Task: estimate the SOGGA result for orthorhombic Ag3NbSe2Te2 in Cmm2.
Answer: hole effective mass (harmonic mean over directions) 0.492 m0

Q: What does LDA give for monoclinic Nb2O8SiSr in C2/m?
A: The hole effective mass (harmonic mean over directions) is 1.558 m0.

Task: estimate the r2SCAN result for trigonal AlGa4Sb6Sc in P3m1.
Answer: hole effective mass (harmonic mean over directions) 0.169 m0

Task: estimate the r²SCAN-L result for rhombohedral Cs2O8PbSe2 in R-3m.
Answer: hole effective mass (harmonic mean over directions) 3.018 m0

Q: What does GLLB-SC give for rhombohedral ClLi4N in R-3m (under biaxial strain of -0.5% in the (0001) plane) (remark: doubtful)?
A: The hole effective mass (harmonic mean over directions) is 1.370 m0.

Q: What does TASK give for tetragonal KLiMgTe2 in I-4m2?
A: The hole effective mass (harmonic mean over directions) is 0.714 m0.

Task: estimate the LDA result for Li3GaI4 in I4/mmm.
Answer: hole effective mass (harmonic mean over directions) 0.194 m0, Voigt–Reuss–Hill shear modulus 14.56 GPa, aggregate Young's modulus Y (VRH) 36.55 GPa, C11 54.57 GPa, C12 7.43 GPa and C13 10.96 GPa

Task: estimate the LDA result for monoclinic K2SbScTe4 in P2/m (remark: doubtful).
Answer: hole effective mass (harmonic mean over directions) 0.543 m0